When an O atom (neighbours Ga at 1.84 Å (which has 4 O), In at 2.10 Å (6 O), In at 2.12 Å (5 O); 2.5 Å from the defect) at interstitial H (charge -1; as H on metal; nearest metals Zn at 1.8 Å, In at 2.0 Å, In at 2.4 Å, Ga at 2.7 Å and Ga at 2.7 Å) in a-InGaZnO$_{4}$ obtained at a quenching rate of 3 K ps⁻¹ is calculated with r²SCAN ΔSCF (remark: not checked against measurements; a learned potential made the glass; usually not the lowest form at this charge; without the cell's charged background, about 0.2 eV higher per unit of positive charge), the ΔE$_{B}$(O 1s) with respect to the pristine-film O average is -0.31 eV. When SiMe3F adsorbed on amorphous HfO2 with 6.7 OH per nm² (non-dissociative adsorption, θ = 0.84 nm⁻²) is calculated with ωB97M-V//r²SCAN+rVV10 (remark: not checked against measurements; one small patch, and a learned potential made the glass), the adsorption energy E$_{ads}$ (negative = exothermic) is -0.95 eV. When Ru on B's site in Al7BN8 (Cm) (an ordered alloy) is calculated with DD-RSH-CAM, the spectral width of the emission at T = 300 K (h⁺ capture, initial q = -1) is 0.61 eV. When the gas-phase insertion SiHCl3 + SiH2 → SiH2ClSiHCl2 is calculated with CCSD(T)//ωB97X-D3(BJ) (remark: the same calculation in ωB97M-V missed its lab check on activation energies), the activation enthalpy at 298 K relative to the separated reactants on the singlet surface is -9.7 kJ mol⁻¹. We ran HSE06 on r²SCAN geometries on an O atom (bonded to 1 In and 3 Zn; 2.96 Å from the defect) at an O vacancy holding one H (charge +1; as H on metal; the missing O was bonded to 1 In, 1 Ga and 2 Zn; nearest metals Ga at 1.7 Å, In at 2.2 Å, Zn at 2.9 Å, Zn at 3.0 Å and Zn at 3.0 Å) in amorphous mixed oxide of indium, gallium and zinc in the atomic proportions 3:1:2 (remark: such values missed their lab check; a learned potential made the glass; includes a lasting rearrangement of the glass) and found that its nuclear quadrupole coupling constant C_Q of ¹⁷O is 3.57 MHz. We ran LAK on r²SCAN geometries on β-Ga$_{2}$O$_{3}$ (C2/m) with substitutional S_O at a concentration of 3.2×10²¹ cm⁻³ (5.56% of O sites) (periodic array of neutral dopants, site beside 3 Ga (1 of them tetrahedral), at the undoped r2SCAN lattice, no spin-orbit coupling) (remark: not checked against measurements) and found that its conduction band velocity normalized to the undoped band's at the level one electron per dopant would reach (corrected for the dopant array's band folding) is 0.98, its unfolded CB spectral weight at E$_{F}$ assuming 1 e⁻ per dopant is 91 %, its contribution of sulfur orbitals to the conduction band at the hypothetical Fermi surface for one electron per dopant is 2.9 % and its wavefunction weight of the undoped conduction band on the replaced atom, at the nominal Fermi level for one electron per impurity atom is 3.2 %. When a Si dangling bond (backed by two Si and one Ge) near the interface of HfO2/SiO2 on Si0.75Ge0.25(001) strained to Si (0.4 Å into the Si0.75Ge0.25 from interface 1, the upper (001) face of Si0.75Ge0.25 against SiO2, total charge 0, reaction: Si-H → bare Si + H in a nearby bond) is calculated with r²SCAN + harmonic transition-state theory (remark: one path at one site in one model; only H's modes are counted; no tunnelling; the same calculation in HSE06 missed its lab check), the k$_{H}$/k$_{D}$ for the forward reaction at 125 °C is 1.9 and the k$_{H}$/k$_{D}$ for the forward reaction at 400 °C is 1.6. We ran HSE on Nb on Al's site in α-Al2O3 (R-3c) (with the pure elements as reservoirs) (remark: a hybrid suits this metal reservoir poorly; not checked against measurements) and found that its formation energy for E$_{F}$ in the middle of the band gap is 3.83 eV, its stable charge state q at midgap E$_{F}$ is 1 e, its E$_{f}$(q = +2, E$_{F}$ = E$_{VBM}$) is -3.80 eV, its E$_{f}$(q = +1, E$_{F}$ = E$_{VBM}$) is -0.23 eV, its E$_{f}$(q = 0, E$_{F}$ = E$_{VBM}$) is 4.48 eV and its E$_{f}$(q = -1, E$_{F}$ = E$_{VBM}$) is 10.64 eV.